Calculated properties

Crystal	Symmetry	Case	Method	Remark	Result
TiTaNbIr	F-43m	(110) surface, 11.2 Å film	SevenNet-0 (machine-learned potential)	-	surface energy 1.98 J/m2
Zn3Ga2Si3N8	Cmm2, orthorhombic	Al_Zn center (4-fold site), substitution level 1/6	HSE	doubtful	net spin moment of the cell 0.000 μB; largest spin moment on one atom 0.000 μB
Rb2LiAs	Cmcm, orthorhombic	Mn_Li center, substitution level 1/8	r²SCAN	-	net spin moment of the cell 4 μB; largest spin moment on one atom 3.924 μB
Hf5Ga2N3	R-3m, rhombohedral	Hf_i[0] center, 40-site supercell, all Δμ = 0 relative to the elemental phases	GGA-PBEsol	-	formation energy 2.38 eV